Pb₂Rb₂Ge₂O₇ (No. 164) by HSE06 hybrid DFT -> calculated VBM–CBM gap 4.28 eV
SnCd₂GeP₄ (No. 82) by r²SCAN shifted to the HSE06 gap -> n∞ 3.17, ion-clamped dielectric constant 10.1, refractive index at 589 nm 3.77, static electronic birefringence 0.017, 589 nm birefringence 0.044, direct absorption edge (α = 1 μm⁻¹) 1.55 eV
Ba2MgIn2Sb4 (C2/m) by r²SCAN+rVV10 -> real part of the dielectric function at 633 nm 14, imaginary part of the dielectric function at 633 nm 11
CuRu₂La₄ (No. 8) by r2SCAN meta-GGA -> plasma frequency 2.19 eV, Fermi-surface rms average of vF 2.73 ×10⁵ m/s, product of electrical resistivity ρ and carrier mean free path λ 29.9 ×10⁻¹⁶ Ω m², plasma frequency along the direction where it is lowest 2.14 eV, maximum Drude plasma frequency 2.21 eV, resistivity scaling figure of merit ρλ for the best axis 28.4 ×10⁻¹⁶ Ω m²
Ti₅As₂S (No. 55) by r2SCAN meta-GGA -> volume-normalised absorption cross-section of a small spherical particle in water over 400–700 nm 17 μm²/μm³, volume-normalised absorption cross-section of a small spherical particle in water over 700–1350 nm 4.6 μm²/μm³
Na4CaH6 (Cmcm) by r²SCAN shifted to the HSE06 gap -> direct absorption edge (α = 1 μm⁻¹) 4.88 eV, calculated blueshift of the absorption onset from the bandgap 0.74 eV, direct absorption edge (α = 10 μm⁻¹) 5.26 eV, α_direct at λ = 589 nm 0.00 per μm, ideal solar cell efficiency for a 0.5 μm thick absorber with direct absorption only 0.0 %
Al₄PdCoY₂ (No. 38) by r2SCAN meta-GGA -> average QTAIM atomic volume of Y 16.2 Å³, average QTAIM atomic volume of Co 28.1 Å³, average QTAIM atomic volume of Pd 31.4 Å³, average QTAIM atomic volume of Al 14.0 Å³
La2Rh3GaGe4 (P-4m2) by r2SCAN meta-GGA -> 5d-projected electron count per La site in the occupied bands 2.1, occupied La 5d band centre relative to EF -2.57 eV, 4f-projected electron count per La site in the occupied bands 0.2, occupied La 4f band centre relative to EF -1.71 eV, 4d-projected electron count per Rh site in the occupied bands 8.4, occupied Rh 4d band centre relative to EF -2.51 eV